DFT results

At the r2SCAN level, WTi2 (P-3m1, no. 164) shows a bulk modulus of 165 GPa. At the r2SCAN+rVV10 level, Ga7As3O18 (P21/c) shows a bulk modulus of 227 GPa. According to r2SCAN, W9FeAl (R3m) has a bulk modulus of 271 GPa. According to r2SCAN, Hf3InN2 (P6_3/mmc, no. 194) has a bulk modulus of 184 GPa.